Computed values

r2SCAN+rVV10 run on LaOS (No. 64) finished: formation energy from the elements = -2.94 eV atom⁻¹
HSE06 with independent particles run on AgCd2InSe4 (No. 121) finished: ε∞ (HSE06-IPA) = 6.19, linear absorption coefficient at a wavelength of 248 nm from HSE06 hybrid-functional bands = 49.67 per μm
r2SCAN run on SmMoO4Cl (010) surface (No. 12) finished: surface formation energy = 0.41 J/m^2
r2SCAN run on Hf2AlC MAX phase (P63/mmc) finished: electrical resistivity at 300 K = 15.7 micro-ohm cm